First-principles data

When heavily V-doped Si3Ge (P-4m2) with 6.25% substitution on the Ge sublattice (7.5×10²⁰ cm⁻³) (ordered-alloy model without spin-orbit coupling, periodic arrangement of neutral dopant atoms, undoped bulk r2SCAN cell dimensions) is calculated with HSE06 on r2SCAN geometries (remark: not checked against measurements; one dopant per cell can't show mixed charge states), the number of free carriers per dopant atom in the host bands is 0.00.
When α-Ga2O3 (R-3c) doped with Mo on 3.12% of the Ga sites (1.3×10²¹ cm⁻³) (without spin-orbit coupling, periodic arrangement of neutral dopant atoms, undoped bulk r2SCAN cell dimensions) is calculated with HSE06 on r2SCAN geometries (remark: not checked against measurements; one dopant per cell can't show mixed charge states), the number of free carriers per dopant atom in the host bands is 0.00.
We ran LAK on r2SCAN+rVV10 geometries on 2H-MoTe2 (P63/mmc) with Se on 6.25% of the Te sites (1.6×10²¹ cm⁻³) (bulk layered crystal, periodic array of neutral dopants, at the undoped r2SCAN+rVV10 lattice, no spin-orbit coupling) (remark: not checked against measurements) and found that its number of free carriers per dopant atom in the host bands is 0.00.
When heavily Ti-doped Si3Ge (P-4m2) with 2.08% substitution on the Si sublattice (7.5×10²⁰ cm⁻³) (ordered alloy, periodic array of neutral dopants, site beside 2 Si and 2 Ge, at the undoped r2SCAN lattice, no spin-orbit coupling) is calculated with DFT-r2SCAN (remark: not checked against measurements), the number of free carriers per dopant atom in the host bands is 0.00.
We ran TASK on r2SCAN geometries on cubic BN (F-43m) doped with C on 1.56% of the N sites (1.3×10²¹ cm⁻³) (periodically repeated neutral impurity with 3m point symmetry, at the pure host's r2SCAN lattice constants, SOC not included) (remark: not checked against measurements; another form is close in energy, and other methods may prefer it; one dopant per cell can't show mixed charge states) and found that its number of free carriers per dopant atom in the host bands is 0.00.
We ran LAK on r2SCAN geometries on 3C-SiC (F-43m) with Ti on 1.56% of the Si sites (7.6×10²⁰ cm⁻³) (periodic array of neutral dopants, at the undoped r2SCAN lattice, no spin-orbit coupling) (remark: not checked against measurements) and found that its number of free carriers per dopant atom in the host bands is 0.00.
When AlN (P63mc) with Ge on 1.39% of the Al sites (6.7×10²⁰ cm⁻³) (periodic array of neutral dopants, at the undoped r2SCAN lattice, no spin-orbit coupling) is calculated with TASK on r2SCAN geometries (remark: not checked against measurements; one dopant per cell can't show mixed charge states), the number of free carriers per dopant atom in the host bands is 0.00.
We ran DFT-r2SCAN on β-Ga2O3 (C2/m) with La on 8.33% of the Ga sites (3.2×10²¹ cm⁻³) (periodic array of neutral dopants, site beside 6 O, at the undoped r2SCAN lattice, no spin-orbit coupling) (remark: not checked against measurements; the host is distorted throughout the cell) and found that its number of free carriers per dopant atom in the host bands is 0.00.
We ran TASK on r2SCAN geometries on silicon-doped anatase TiO2 (I41/amd), 6.25% Ti-site substitution, 1.8×10²¹ cm⁻³ (without spin-orbit coupling, periodic arrangement of neutral dopant atoms, undoped bulk r2SCAN cell dimensions) (remark: not checked against measurements) and found that its number of free carriers per dopant atom in the host bands is 0.00.